Rb3Cl2Br in P-6m2; HSE06@PBE; calculated E_g^dir 5.351 eV
MgLi2 in Fd-3m, +2% biaxial strain in the (001) plane; DFT-PBE; calculated E_gap 0.00 eV
K3Sb2Cl9 in P321; DFT-r2SCAN; lattice parameter a 7.524 Å; lattice constant c 9.213 Å; density 2.499 g/cm^3; mean distance to the closest neighbouring atom 2.726 Å; smallest first-neighbour distance of potassium 3.081 Å; longest K bond length in the first coordination shell 3.492 Å
Hf9V3WAs in P6_3/mmc; DFT-PBE; formation energy -0.19 eV/atom
Cu2InGaO4 in P-3m1, +1.6% biaxial strain in the (10-10) plane; DFT-PBE; lowest q = 0 optical phonon frequency ν_opt (minus sign if imaginary) 47.79 cm^-1
ordered Hf0.2Zr0.8O2 in I4/mmm; DFT-PBE (remark: doubtful: it includes the strain energy of another functional's geometry); formation energy -3.41 eV/atom
HfTi2TaO8 in Pmmm; DFT-PBE; calculated E_gap 0.00 eV
BN in P-6m2, +3% biaxial strain in the (0001) plane, other dimensions held; GLLB-SC (remark: doubtful: the k-points may have missed a band edge, or a crossing of bands); average electron effective mass 0.90 m_e